Simulation summary

transition-state theory on rev-vdW-DF2//r²SCAN+rVV10 (no better than guessing on published processes) gives the initial uptake of MoO2Cl2 after the inhibitor (dimethylamino)trimethylsilane (100 Pa; a full layer wherever it stays) on bare TiC(100) vs. a-HfO2, σ(OH) = 6.7 nm⁻² (p_precursor = 10 Pa) (remark: this method missed its lab check on sticking probabilities; first steps on ideal surfaces, not a film's selectivity; one patch of a glass that a learned potential made; this approach missed its lab check on selectivity) a log10(rate on TiC(100) / rate on HfO2) at 250 °C of 5.0.